Compound	Symmetry	System	Theory	Result
Ca2O4Ru	Cmce	-1.5% strain applied along the [010] axis	SevenNet-0 (machine-learned potential)	strain-induced change in total energy 0.695 meV atom⁻¹; applied uniaxial stress (σ > 0 for tension) -1.157 GPa
CaCl3Rb	Pm-3m	-	PBE	VRH shear modulus G 13.22 GPa; VRH Young's modulus 33.48 GPa; single-crystal elastic constant C11 53.00 GPa; single-crystal elastic constant C12 9.36 GPa; single-crystal elastic constant C44 9.34 GPa